Simulation summary

Calculations on NbTiSi [I4/mmm] with HSE06 yield a density of states N(E) averaged over approximately E_F ± 0.4 eV of 0.460 states/eV per atom.
Calculations on ZrTe [P-6m2] (+2.4% biaxial strain in the (10-10) plane, other dimensions held) with r2SCAN yield a lowest optical-branch frequency at the BZ center (negative for an imaginary mode) of 171.2 1/cm.
Calculations on BaPbW2O8 [I-4m2] with N12 yield a theoretical E_gap of 4.42 eV.
With HSE06, we obtain for Al₄P₃As [Amm2] (cell parameters taken from Ga₄P₃As) a theoretical E_gap of 2.02 eV.
Calculations on Pt2CuAl [I4/mmm] with GAM yield a lowest optical-branch frequency at the BZ center (negative for an imaginary mode) of 110.8 1/cm.
With PBEsol, we obtain for Ti3Zn2Ga [P4/mmm] an elastic constant C33 of 173.5 GPa, an elastic constant C44 of 111.1 GPa, a direction-averaged Drude plasma frequency of 4.308 eV, a basal-plane Drude plasma energy ħω_p of 4.715 eV, an ω_p ∥ c of 3.348 eV and a ⟨ρλ⟩ (orientational average) of 9.482 10⁻¹⁶ Ω m².
Calculations on Al₄N₂PSb [Pm] (uniaxially strained by +0.5% along [001]) with BLYP yield a mean atomic volume of 17.2 Å3/atom.
Calculations on Ti₃S₄Se₂ [P3m1] with rSCAN yield a density of states N(E) averaged over approximately E_F ± 0.2 eV of 0.184 states/eV per atom.